Simulation summary

Task: estimate the PBEsol+DMFT result for the Si_{Ga} defect in gallium vanadate [#30] (25% Si).
Answer: highest long-lived on-site d-electron moment in the paramagnetic (PM) phase 0.963 μ_B and highest instantaneous on-site magnetic moment of the d electrons 1.603 μ_B

Task: estimate the PBEsol+DMFT result for Ni7CoFe4 [#2].
Answer: highest long-lived on-site d-electron moment in the paramagnetic (PM) phase 2.289 μ_B and highest instantaneous on-site magnetic moment of the d electrons 2.611 μ_B

Task: estimate the PBEsol+DMFT result for the Mn_{Zn} defect in wurtzite zinc selenide (1 in 18).
Answer: highest long-lived on-site d-electron moment in the paramagnetic (PM) phase 4.805 μ_B and highest instantaneous on-site magnetic moment of the d electrons 4.825 μ_B

Q: What does PBEsol+DMFT give for Fe substituting for Si in Cr3Si [Pm-3n] (1 in 8)?
A: The highest long-lived on-site d-electron moment in the paramagnetic (PM) phase is 1.039 μ_B and the highest instantaneous on-site magnetic moment of the d electrons is 2.033 μ_B.

Task: estimate the PBEsol+DMFT result for the (0001) surface of Al4NiRh2 [#166] (13.3 Å film).
Answer: highest long-lived on-site d-electron moment in the paramagnetic (PM) phase 0.033 μ_B, highest instantaneous on-site magnetic moment of the d electrons 1.085 μ_B and quasiparticle mass enhancement 1.067

Q: What does PBEsol+DMFT give for the Co_{Mn} defect (14-fold site) in Al2Ir2Mn3Ti [#115] (1 in 12)?
A: The highest long-lived on-site d-electron moment in the paramagnetic (PM) phase is 2.778 μ_B and the highest instantaneous on-site magnetic moment of the d electrons is 3.113 μ_B.

Task: estimate the PBEsol+DMFT result for the neutral Si_{i} defect in Al3Co3Si [#166] (28-atom cell).
Answer: highest long-lived on-site d-electron moment in the paramagnetic (PM) phase 0.220 μ_B and highest instantaneous on-site magnetic moment of the d electrons 1.331 μ_B

Task: estimate the PBEsol+DMFT result for the (110) surface of LiCaCoH6 [F-43m] (4.7 Å film).
Answer: highest long-lived on-site d-electron moment in the paramagnetic (PM) phase 0.025 μ_B and highest instantaneous on-site magnetic moment of the d electrons 1.182 μ_B

Task: estimate the PBEsol+DMFT result for the Mo_{Si} defect (site 5 of 5) in 15R-silicon carbide (20% Mo).
Answer: highest long-lived on-site d-electron moment in the paramagnetic (PM) phase 0.120 μ_B and highest instantaneous on-site magnetic moment of the d electrons 1.743 μ_B

Task: estimate the PBEsol+DMFT result for Ga5Fe2Ba [#12].
Answer: highest long-lived on-site d-electron moment in the paramagnetic (PM) phase 0.880 μ_B, highest instantaneous on-site magnetic moment of the d electrons 1.905 μ_B and quasiparticle mass enhancement 1.837

Task: estimate the PBEsol+DMFT result for the (11-20) surface of Ni2LaMgP2 [#164] (5.9 Å film).
Answer: highest long-lived on-site d-electron moment in the paramagnetic (PM) phase 0.090 μ_B, highest instantaneous on-site magnetic moment of the d electrons 0.972 μ_B and quasiparticle mass enhancement 1.235

Q: What does PBEsol+DMFT give for the (10-11) surface of Mn3Sn2 [R-3m] (8.9 Å film) (remark: not the ground state)?
A: The highest long-lived on-site d-electron moment in the paramagnetic (PM) phase is 1.818 μ_B and the highest instantaneous on-site magnetic moment of the d electrons is 2.631 μ_B.